Calculated properties

With DFT (PBE), we obtain for Sn$_2$CuAu (No. 187) a lowest optical phonon frequency at Γ (imaginary shown as negative) of 44.32 cm⁻¹.

With PET-OMat-S (machine-learned potential), we obtain for CaRh2 (Fd-3m) (at 2.5 GPa) a lowest optical phonon frequency at Γ (imaginary shown as negative) of 79.63 cm⁻¹.

With PET-OMat-S (machine-learned potential), we obtain for hcp copper (+2.4% biaxial strain in the (11-20) plane) a lowest optical phonon frequency at Γ (imaginary shown as negative) of 80.85 cm⁻¹.

Calculations on zinc-blende cadmium selenide (+2% biaxial strain in the (001) plane) with bond-order (force field) yield a lowest optical phonon frequency at Γ (imaginary shown as negative) of 219.9 cm⁻¹.

With EAM (force field), we obtain for CoFe$_7$ (No. 47) a lowest optical phonon frequency at Γ (imaginary shown as negative) of 24.46 cm⁻¹.

Calculations on AlScBi$_2$O$_6$ (No. 123) with MACE-MPA-0 (machine-learned potential) yield a lowest optical phonon frequency at Γ (imaginary shown as negative) of -272.1 cm⁻¹.

With DFT (PBEsol), we obtain for TiRb$_4$Se$_4$ (No. 215) (on the lattice of Cs4TiSe4) a lowest optical phonon frequency at Γ (imaginary shown as negative) of 26.39 cm⁻¹ and an orientationally averaged electronic relative permittivity ε$_r$,∞ of 3.665.

With GFN1-xTB (tight binding), we obtain for 2H-tungsten diselenide (No. 194) (-2.25% biaxial strain in the (0001) plane, other dimensions held) a lowest optical phonon frequency at Γ (imaginary shown as negative) of 27.02 cm⁻¹.

With r2SCAN meta-GGA, we obtain for θ-Ga$_2$Cu a lowest optical phonon frequency at Γ (imaginary shown as negative) of 67.99 cm⁻¹.

With DFT (PBEsol), we obtain for marcasite ruthenium diphosphide (+2% uniaxial strain along [100]) a lowest optical phonon frequency at Γ (imaginary shown as negative) of 187.4 cm⁻¹.

Calculations on HfSi$_2$C$_2$Sn (No. 44) with PET-OMAD-S (machine-learned potential) yield a lowest optical phonon frequency at Γ (imaginary shown as negative) of -57.99 cm⁻¹.

Calculations on SnGeSi2O8 (Pmmm) with rigid-ion Morse (force field) yield a lowest optical phonon frequency at Γ (imaginary shown as negative) of -147.6 cm⁻¹.

With PET-OMAD-S (machine-learned potential), we obtain for B2NP (P-4m2) a lowest optical phonon frequency at Γ (imaginary shown as negative) of 398.7 cm⁻¹.

Calculations on Ge$_2$CO$_6$ (No. 21) with DFT (PBEsol) yield a lowest optical phonon frequency at Γ (imaginary shown as negative) of -175.2 cm⁻¹.

Calculations on hexagonal molybdenum ditelluride (at 1 GPa) with DFT-LDA yield a lowest optical phonon frequency at Γ (imaginary shown as negative) of 33.89 cm⁻¹.

With DFT (PBE), we obtain for hexagonal tungsten mononitride (No. 187) (+1% biaxial strain in the (0001) plane) a lowest optical phonon frequency at Γ (imaginary shown as negative) of 438.7 cm⁻¹.

With PET-OMat-S (machine-learned potential), we obtain for InNiCuAg (No. 216) a lowest optical phonon frequency at Γ (imaginary shown as negative) of 115.0 cm⁻¹.

With PET-OMat-S (machine-learned potential), we obtain for Sn$_3$Ge$_2$C (No. 44) a lowest optical phonon frequency at Γ (imaginary shown as negative) of 55.68 cm⁻¹.

Calculations on Co$_3$IrSi$_4$ (No. 146) (-3% biaxial strain in the (0001) plane, other dimensions held) with DFT (PBE) yield a lowest optical phonon frequency at Γ (imaginary shown as negative) of 162.3 cm⁻¹.

Calculations on AgAuPt$_2$ (No. 25) with SevenNet-0 (machine-learned potential) yield a lowest optical phonon frequency at Γ (imaginary shown as negative) of 44.69 cm⁻¹.

With DFT (PBEsol), we obtain for rubidium tetrachloroplatinate (No. 123) (on the lattice of Cs2PtCl4) a lowest optical phonon frequency at Γ (imaginary shown as negative) of 44.25 cm⁻¹.

With DFT (PBEsol), we obtain for Li2NbBiO6 (R-3) (-2% biaxial strain in the (11-20) plane) a lowest optical phonon frequency at Γ (imaginary shown as negative) of 98.45 cm⁻¹.

Calculations on BiNb (No. 109) (+1.6% biaxial strain in the (001) plane) with DFT (PBE) yield a lowest optical phonon frequency at Γ (imaginary shown as negative) of 80.69 cm⁻¹.

With DFT (PBE), we obtain for a sheet of Sb2SeTe2 (+0.5% biaxial strain in its plane) a lowest optical phonon frequency at Γ (imaginary shown as negative) of 45.65 cm⁻¹.